Computed values

* (001)-oriented B3Nb2 surface (space group #63), t_film = 7.8 Å: HSE12s work function Φ 4.13 eV
* AlSiTe (space group R-3m): EV93 hole conductivity effective mass (directional harmonic mean) 0.378 m_e
* (11-20)-oriented CsF6LiTi surface (space group #149), t_film = 5.3 Å: PBEsol theoretical bandgap 4.97 eV
* GaGe2Na5 (space group #11): HISS theoretical minimum direct band gap 1.135 eV
* Zr3Fe (space group Cmcm), (100) surface, 8.1 Å film: EAM (force field) surface formation energy 1.93 J m⁻²
* IrNi2Sc4Zn (space group #166): HSE06 average DOS within approximately ±0.4 eV of the Fermi level 0.438 states/eV per atom
* (010)-oriented ordered Cs0.5K0.5C surface (space group #62), t_film = 11.7 Å: HISS VBM depth below vacuum 4.53 eV
* NbFeIrAl (space group F-43m): PET-OMat-S (machine-learned potential) polycrystalline longitudinal sound velocity 5.054 km/s, polycrystalline transverse sound velocity 1.906 km/s, Debye temperature ΘD from the average sound velocity 264.2 K
* CdCu2GeSe2Te2 (space group #42): PBEsol average DOS within approximately ±0.4 eV of the Fermi level 0.146 states/eV per atom, Voigt–Reuss–Hill shear modulus 22.20 GPa, VRH-averaged elastic modulus E 59.18 GPa, Poisson's ratio (Voigt–Reuss–Hill average) 0.333
* InNSr (space group #129): vdW-DF2 (remark: doubtful: it includes the strain energy of another functional's geometry) heat of formation -0.69 eV per atom
* Ga4N3As (space group Pm), neutral Ga vacancy (site 7 of 8), 32-atom cell, from the pure elements: r2SCAN formation energy E_f 1.80 eV
* Cu2InMnSe4 (space group #121), Ni at the Mn position, substitution level 1/4: LDA average DOS within approximately ±0.4 eV of the Fermi level 0.467 states/eV per atom, spin polarization near the Fermi level 26.30 %, total spin magnetic moment of the cell 13.48 μB, maximum spin magnetic moment on a single atom 4.216 μB
* Co7Ge6Hf4 (space group #229), Ni at the Co position (6-fold site), substitution level 1/14: r2SCAN+rVV10 average DOS within approximately ±0.4 eV of the Fermi level 0.510 states/eV per atom
* Au5CuMn (space group #123), neutral Mn self-interstitial, 28 atoms/cell: r2SCAN greatest distance moved by any host atom 2.801 Å
* Ge3Hf3TiZr2 (space group #38): PBEsol average DOS within approximately ±0.4 eV of the Fermi level 0.655 states/eV per atom, mixing enthalpy with respect to P-62m HfTiGe and P-62m HfZrGe 9.394 meV per atom
* Hf2S3Te (space group Pm), sheet, 2 layers: LDA theoretical bandgap 0.00 eV
* ordered AlSb0.75P0.25 (space group #215), neutral Al self-interstitial, 32 atoms/cell: HSE06 (remark: doubtful) total spin magnetic moment of the cell 0.250 μB, maximum spin magnetic moment on a single atom 0.006 μB
* CaGe3V (space group #194): HSE06 (remark: doubtful: it includes the strain energy of another functional's geometry) heat of formation -0.37 eV per atom
* (11-20)-oriented Hf3O surface (space group #182), t_film = 5.5 Å: MACE-MPA-0 (machine-learned potential) surface formation energy 2.11 J m⁻²
* Ti2Sn (space group P63/mmc), Fe substituting for Sn, 1 in 12: PBEsol average DOS within approximately ±0.4 eV of the Fermi level 1.024 states/eV per atom
* TaMnGe (space group P-62m), (10-10) surface, 16.7 Å film: r2SCAN (remark: doubtful) work function Φ 4.22 eV
* CoRuTaTi (space group #47), Mn at the Ta position, substitution level 1/8: r2SCAN a 3.065 Å, unit-cell parameter b 4.327 Å, cell parameter along the c axis 4.372 Å, mean dopant–neighbour distance over the 8 closest atoms 2.673 Å, volume change per atom -0.931 %
* Cu3AsS4 (space group Pmn21), Te substituting for Cu (site 2 of 2), 1 in 12: PBEsol a 7.464 Å, unit-cell parameter b 6.382 Å, cell parameter along the c axis 6.191 Å, mean dopant–neighbour distance over the 4 closest atoms 2.715 Å, volume change per atom 4.098 %
* TiTa2Te4 (space group C2/m): r2SCAN average DOS within approximately ±0.2 eV of the Fermi level 0.433 states/eV per atom, spin polarization near the Fermi level 28.52 %, maximum spin magnetic moment on a single atom 1.095 μB